Simulation summary

| formula | space group | case | functional | remark | result |
|---|---|---|---|---|---|
| Pt₂CuZn | P4/mmm, #123 | substitutional Li on the Cu site (Li_Cu), 1/8 substitution | DFT (PBEsol) | - | energy of substitution -0.77 eV |
| stannite Cu₂ZnSiTe₄ | - | substitutional Pb on the Cu site (Pb_Cu), 1/8 substitution | PBEsol+D3 | - | calculated E_LUMO − E_HOMO 0.000 eV |
| La₃Rh₄Ga₂ | C2/m, #12 | (010) surface, film 8.4 angstroms in thickness | SOGGA | - | calculated band gap 0.00 eV |
| VRh₂Ga | P4/mmm, #123 | (110) surface, film 5.9 angstroms in thickness | HSE06 hybrid DFT | - | work function Φ 4.62 eV |
| Au₃In₄ | I4̄3d, #220 | neutral In-on-Au antisite (In_Au), supercell of 28 atoms | r2SCAN meta-GGA | - | density of states N(E) averaged over approximately EF ± 0.4 eV 0.328 states/eV per atom |
| wurtsalt ZnZrN₂ | P3m1, #156 | (112̄0) surface, film 6.5 angstroms in thickness | HISS | - | calculated band gap 3.71 eV |
| Cu₂FeSiSe₄ | Fmm2, #42 | neutral Cu-on-Fe antisite (Cu_Fe), supercell of 32 atoms | r2SCAN meta-GGA | doubtful: the moment doesn't fit the electron count, so bands are partly filled on this k-mesh | total magnetic moment per cell 3.296 Bohr magnetons; maximum site-projected spin moment 3.371 Bohr magnetons |
| Zr₆C₅ | C2/m, #12 | - | DFT (PBEsol) | - | enthalpy of formation -0.92 eV/atom |
| Rb2Li4Br5Cl | C2 | - | PET-OMAD-S+D3(BJ) (machine-learned potential) | - | transverse sound velocity vt of the polycrystalline aggregate 1.885 km s⁻¹; elastic Debye temperature θD 215.4 K |
| NaO₂Cl | C2/c, #15 | (100) surface, film 11.6 angstroms in thickness | HSE06 hybrid DFT | - | average distance from each atom to its closest neighbor 1.757 angstrom; z_max − z_min of the slab's atomic positions 10.20 angstrom; minimum nearest-neighbour distance 1.548 angstrom |
| CaY5Se6 | C2/m | (010) surface, 6.0 Å film | r2SCAN meta-GGA | - | average distance from each atom to its closest neighbor 2.827 angstrom; z_max − z_min of the slab's atomic positions 4.246 angstrom; minimum nearest-neighbour distance 2.757 angstrom |
| Cs3Bi2Br9 | P-3m1 | Te substituting for Br (next to 2 Bi), 1 in 18 | N12 | - | total magnetic moment per cell 1.001 Bohr magnetons; maximum site-projected spin moment 0.404 Bohr magnetons |